Formula  System  Method  Remark  Result
isolated slab with 2 metal-atom layers built from bulk P21/c HfO$_{2}$ in the (001) orientation  pristine surfaces, 2D lattice optimized, areas of the initial as-cut cell  PBEsol on r2SCAN+rVV10 geometries  not checked against measurements; the film left that phase as it relaxed, and what it became depends on the search  excess energy per surface area (mean of both faces, relative to the crystal) 0.849 J/m²; energy relative to the bulk monoclinic (P21/c) phase 698.9 meV per cation; magnitude of the difference between its faces' vacuum levels 0.00 eV
unsupported 8-cation-layer (001) slab cleaved from ferroelectric o-Hf$_{0.5}$Zr$_{0.5}$O$_{2}$ (Pca21)  adsorbate-free, polar axis c, Hf and Zr ordered in alternate layers, +/− faces defined by the as-cleaved polarization  one-shot HSE06 on r2SCAN+rVV10 orbitals and geometries  not checked against measurements; the film left that phase as it relaxed, and what it became depends on the search  excess energy per surface area (mean of both faces, relative to the crystal) 1.466 J/m²; energy relative to the bulk monoclinic (P21/c) phase 369.2 meV per cation